Computed values

Task: estimate the RPBE//rev-vdW-DF2 result for Rh(hfac)(CO)2 adsorbed on Rh(111) precovered with 5.7 NH per nm² (1.57 nm² cell, hfac: hexafluoroacetylacetonate) (remark: the same calculation in rev-vdW-DF2 missed its lab check on clean surfaces).
Answer: energy of adsorption (negative = exothermic) -0.45 eV and adsorption energy relative to that on the clean surface (positive = destabilized) -0.04 eV

Q: What does optB88-vdW//rev-vdW-DF2 give for Ni(PF3)4 on the Al-terminated (10-11) surface of Ni2Al3 (remark: the same calculation in rev-vdW-DF2 missed its lab check)?
A: The energy of adsorption (negative = exothermic) is -0.68 eV and the ΔEf [Ni(s), HF(g), PH3(g), H2(g) reference] is -8.73 eV.

Task: estimate the r2SCAN+rVV10 result for Hf(NMe2)4 adsorbed on AlN(10-10), with one NH2 on each top Al and one H on each top N (coverage 1.08 per nm², intact) (remark: not checked against measurements).
Answer: adsorption energy, defined as E(adsorbate/surface) − E(surface) − E(free adsorbate) -1.09 eV

Task: estimate the rev-vdW-DF2 result for SiH2I2* on ScSi(010) (Sc/Si termination, cell with c < a < b) (remark: this method missed its lab check; an adsorbate has partly split; some starts fell apart, so it may be short-lived).
Answer: energy of adsorption (negative = exothermic) -3.23 eV and formation energy w.r.t. HI(g) + SiH4(g) + H2(g) -4.57 eV

Task: estimate the HSE06-D3//r2SCAN+rVV10 result for CF2 adsorbed on α-cristobalite SiO2(101) with 4.9 Si-H per nm² (coverage 0.61 per nm², intact) (remark: not checked against measurements; at best metastable, as a reacted form is lower in r2SCAN+rVV10).
Answer: adsorption energy, defined as E(adsorbate/surface) − E(surface) − E(free adsorbate) -0.16 eV

Q: What does RPBE//rev-vdW-DF2 give for adsorbed SiH2Cl2 on the Si-terminated tetragonal-phase WSi2(112) slab with a preadsorbed N(CH3)2 coverage of 4.0 nm⁻² (1.24 nm² cell) (remark: the same calculation in rev-vdW-DF2 missed its lab check on clean surfaces)?
A: The energy of adsorption (negative = exothermic) is 0.30 eV and the adsorption energy relative to that on the clean surface (positive = destabilized) is 0.13 eV.

Q: What does r2SCAN+rVV10 give for NH2 on an unpassivated rutile GeO2(110) surface (coverage 0.93 per nm², intact) (remark: not checked against measurements; depends on the slab's thickness)?
A: The adsorption energy, defined as E(adsorbate/surface) − E(surface) − E(free adsorbate) is -1.70 eV.

Q: What does ωB97M-V//r2SCAN+rVV10 give for SiMe3(NHSiMe3) adsorbed on Si0.5Ge0.5(100)-(2×1), with one Cl on each dimer atom (coverage 0.82 per nm², intact) (remark: not checked against measurements; one random arrangement of the alloy)?
A: The adsorption energy, defined as E(adsorbate/surface) − E(surface) − E(free adsorbate) is -0.55 eV.

Q: What does optB88-vdW//rev-vdW-DF2 give for AlH(CH3)2 adsorbed on Al/Ni-terminated NiAl(110) precovered with 22.4 Ni per nm² (0.94 nm² cell) (remark: the same calculation in rev-vdW-DF2 missed its lab check on clean surfaces; the surface itself rearranges; the program warned about an electronic state; the layer rearranges into a higher form than its reference, and a lower one may exist; an adsorbed state may be short-lived; it may split as it lands)?
A: The energy of adsorption (negative = exothermic) is -2.85 eV and the adsorption energy relative to that on the clean surface (positive = destabilized) is -1.12 eV.

Task: estimate the HSE06-D3//r2SCAN+rVV10 result for HCOOH-adsorbed hydroxylated m-HfO2 (001) surface, 7.6 bridging OH groups/nm² (coverage 0.95 per nm², intact) (remark: not checked against measurements; at best metastable, as a reacted form is lower in r2SCAN+rVV10).
Answer: adsorption energy, defined as E(adsorbate/surface) − E(surface) − E(free adsorbate) -1.18 eV

Task: estimate the r2SCAN+rVV10 result for EtSH adsorbed on fluorinated monoclinic ZrO2(001), with 7.5 bridging F per nm² (coverage 0.93 per nm², intact) (remark: not checked against measurements).
Answer: adsorption energy, defined as E(adsorbate/surface) − E(surface) − E(free adsorbate) -1.13 eV

Task: estimate the r2SCAN+rVV10 result for CO2 adsorbed on Ge(100)-(2×1), with one H on each dimer atom (coverage 0.78 per nm², intact) (remark: not checked against measurements).
Answer: adsorption energy, defined as E(adsorbate/surface) − E(surface) − E(free adsorbate) -0.20 eV